DFT results

compound	symmetry	system	method	result	expt.
CaSn2F9	P1, #1	-	r2SCAN	density 3.67 g/cm³; cohesive energy of the solid 4.45 eV atom⁻¹	-
Ba5Ru2O9I2	R-3m, #166	-	r2SCAN+rVV10	density 5.50 g/cm³; formation energy with respect to competing phases 24 meV/atom; cohesive energy of the solid 5.25 eV atom⁻¹	-
TlBH4	F-43m, #216	-	r2SCAN+rVV10	density 4.83 g/cm³; formation energy with respect to competing phases 15 meV/atom; cohesive energy of the solid 3.07 eV atom⁻¹	-
Hf4PdCu	P4/mmm, #123	-	r2SCAN+rVV10	density 13.12 g/cm³; formation energy with respect to competing phases 6 meV/atom; cohesive energy of the solid 6.25 eV atom⁻¹; total density of states (TDOS) at E_F 0.56 per eV per atom	-
HgMoSe2	P-6m2, #187	-	r2SCAN+rVV10	density 8.41 g/cm³; formation energy with respect to competing phases 21 meV/atom; cohesive energy of the solid 3.58 eV atom⁻¹	-
LaGeSe3	P21/c, #14	-	r2SCAN+rVV10	density 5.95 g/cm³; formation energy with respect to competing phases 65 meV/atom; cohesive energy of the solid 4.55 eV atom⁻¹	-
Th2BeGa2Si3	P63/mmc, #194	-	r2SCAN	density 7.18 g/cm³; formation energy with respect to competing phases 122 meV/atom; cohesive energy of the solid 4.83 eV atom⁻¹; total density of states (TDOS) at E_F 0.28 per eV per atom	-
Cs3CuWSeS4	P21/m, #11	-	r2SCAN+rVV10	density 4.09 g/cm³; formation energy with respect to competing phases 41 meV/atom; cohesive energy of the solid 4.05 eV atom⁻¹	-
LaYSiO4Te	Pbcm, #57	-	r2SCAN	density 5.90 g/cm³; formation energy with respect to competing phases 22 meV/atom; cohesive energy of the solid 6.50 eV atom⁻¹	-
CoIr7Au	P-3m1, #164	-	r2SCAN	density 20.70 g/cm³; formation energy with respect to competing phases 51 meV/atom; cohesive energy of the solid 6.40 eV atom⁻¹; total density of states (TDOS) at E_F 0.86 per eV per atom	-
Tl2Si4O9	P63/m, #176	-	r2SCAN	density 5.89 g/cm³; formation energy with respect to competing phases 43 meV/atom; cohesive energy of the solid 5.79 eV atom⁻¹	-
CsTi12Mo6N21	P-31m, #162	-	r2SCAN	density 5.77 g/cm³; cohesive energy of the solid 6.08 eV atom⁻¹; total density of states (TDOS) at E_F 0.35 per eV per atom	-
h-GaTe	-	-	r2SCAN+rVV10	density 5.38 g/cm³; cohesive energy of the solid 3.18 eV atom⁻¹	GaTe (monoclinic, C2/m): density 5.44 g/cm³
Ti3Mo2Tc2	I4/mmm, #139	-	r2SCAN	density 8.31 g/cm³; formation energy with respect to competing phases 31 meV/atom; cohesive energy of the solid 5.78 eV atom⁻¹; total density of states (TDOS) at E_F 0.90 per eV per atom	-
CaCo7Si3	I4/mmm	-	r2SCAN	density 6.41 g/cm³; formation energy with respect to competing phases 15 meV/atom; cohesive energy of the solid 4.79 eV atom⁻¹; total density of states (TDOS) at E_F 0.62 per eV per atom	-
CsPdGa4Ge2	P4/mmm, #123	-	r2SCAN+rVV10	density 6.58 g/cm³; cohesive energy of the solid 3.38 eV atom⁻¹; total density of states (TDOS) at E_F 0.366 per eV per atom	-
Mn7Co16OsSi8	Fm-3m, #225	-	r2SCAN	density 8.18 g/cm³; formation energy with respect to competing phases 23 meV/atom; cohesive energy of the solid 4.91 eV atom⁻¹; total density of states (TDOS) at E_F 0.26 per eV per atom	-
RbLi2Sc3O6	P2/m	-	r2SCAN+rVV10	density 3.81 g/cm³; formation energy with respect to competing phases 70 meV/atom; cohesive energy of the solid 5.95 eV atom⁻¹	-
Ba8Sr8Y8Al5Si3O37N3	P1, #1	-	r2SCAN	density 5.49 g/cm³; formation energy with respect to competing phases 56 meV/atom; cohesive energy of the solid 6.17 eV atom⁻¹	-
KTl4In5Se10	I4/mcm, #140	-	r2SCAN+rVV10	density 6.60 g/cm³; formation energy with respect to competing phases 0 meV/atom; cohesive energy of the solid 3.27 eV atom⁻¹	-
CsRbBa2Hf2Ta2O12	Amm2	-	r2SCAN	density 7.62 g/cm³; formation energy with respect to competing phases 50 meV/atom; cohesive energy of the solid 6.63 eV atom⁻¹	-
Zr5CTe3	P21/m, #11	spin-restricted	r2SCAN	density 6.73 g/cm³; cohesive energy of the solid 5.59 eV atom⁻¹; total density of states (TDOS) at E_F 0.652 per eV per atom	-
LuRu2P2	I4/mmm, #139	-	r2SCAN	density 9.64 g/cm³; formation energy with respect to competing phases -11 meV/atom; cohesive energy of the solid 5.82 eV atom⁻¹; total density of states (TDOS) at E_F 0.35 per eV per atom	-
Ni8Cu3Ga4Sn2Ge2	R-3m	-	r2SCAN	density 8.50 g/cm³; formation energy with respect to competing phases 61 meV/atom; cohesive energy of the solid 4.13 eV atom⁻¹; total density of states (TDOS) at E_F 0.34 per eV per atom	-